Computed values

Calculations on CaMg₄Sn₅ (space group P4/mmm) with r2SCAN yield a heat of formation of -0.2 eV per atom.
Calculations on Co₂FePdSe₆ (space group R3) with r2SCAN yield a heat of formation of -0.3 eV per atom.
With r2SCAN, we obtain for PdCu3Zn4 (space group I4/mmm) a heat of formation of -0.2 eV per atom.
Calculations on C₁₃H₁₄ClN (space group P2₁) with r2SCAN+rVV10 yield a heat of formation of -0.1 eV per atom.
With r2SCAN, we obtain for YMgPt₂Ga₂ (space group P3̄m1) a heat of formation of -1.0 eV per atom.
Calculations on Y₃MgPd₈ (space group R3m) with r2SCAN yield a heat of formation of -0.8 eV per atom.
Calculations on Sr₆Zn₅Ga (space group Cmmm) with r2SCAN yield a heat of formation of -0.2 eV per atom.
With r2SCAN, we obtain for SrGaTeO₅ (space group C2/c) a heat of formation of -1.9 eV per atom.
Calculations on K₂YUSe₄ (space group P2/m) with r2SCAN+rVV10 yield a heat of formation of -1.8 eV per atom.
With r2SCAN, we obtain for AuRh₅Se₈ (space group F4̄3m) a heat of formation of -0.4 eV per atom.
With r2SCAN, we obtain for Y3MgO (space group Pm-3m) a heat of formation of -1.3 eV per atom.
Calculations on Cr2Ni9Sn (space group P4/mmm) with r2SCAN yield a heat of formation of 0.0 eV per atom.
With r2SCAN, we obtain for HfPdSi (space group P-62m) a heat of formation of -0.9 eV per atom.
With r2SCAN, we obtain for Sc2Ni2Pd (space group P4/mbm) a heat of formation of -0.6 eV per atom.
With r2SCAN+rVV10, we obtain for La₅Sb₄S (space group I4/m) a heat of formation of -1.7 eV per atom.
Calculations on Na₃Sc₃TeSe₈ (space group R3̄m) with r2SCAN+rVV10 yield a heat of formation of -1.5 eV per atom.
Calculations on BaAgZnGa₂ (space group I4̄m2) with r2SCAN yield a heat of formation of -0.3 eV per atom.
Calculations on Pd₄AuZn₅ (space group P4/mmm) with r2SCAN yield a heat of formation of -0.5 eV per atom.
With r2SCAN+rVV10, we obtain for Cs₃RbF (space group P2₁/c) a heat of formation of -1.1 eV per atom.
Calculations on Pd₃Ag₂Au₄ (space group C2/m) with r2SCAN yield a heat of formation of -0.1 eV per atom.
With r2SCAN, we obtain for Mg₂Co₃Si (space group R3̄m) a heat of formation of -0.2 eV per atom.
Calculations on Ti₃Nb₃Au (space group P1̄) with r2SCAN yield a heat of formation of -0.1 eV per atom.
With r2SCAN+U, we obtain for tavorite LiMn(PO₄)(OH) a heat of formation of -2.2 eV per atom.
With r2SCAN+U, we obtain for Cu₅SnO₄(BO₃)₂ (space group P2₁/c) a heat of formation of -1.5 eV per atom.
Calculations on Gd₃BiSn₄O₁₄ (space group R3̄m) with r2SCAN yield a heat of formation of -2.5 eV per atom.
Calculations on La₂MnO₆ (space group C2/c) with r2SCAN+U yield a heat of formation of -2.7 eV per atom.
With r2SCAN, we obtain for Cs₂PrNpO₆ (space group Fm3̄m) a heat of formation of -2.8 eV per atom.
Calculations on SrNiRhSi₂ (space group I4̄m2) with r2SCAN yield a heat of formation of -0.7 eV per atom.
With r2SCAN, we obtain for La2AgAu3Ge4 (space group P-4m2) a heat of formation of -0.6 eV per atom.
With r2SCAN, we obtain for YCo₃H₂ (space group R3̄m) a heat of formation of -0.2 eV per atom.
Calculations on K₂ThSnS₄ (space group P2/m) with r2SCAN+rVV10 yield a heat of formation of -1.6 eV per atom.
With r2SCAN, we obtain for Hf3NbAl2C2 (space group P3m1) a heat of formation of -0.7 eV per atom.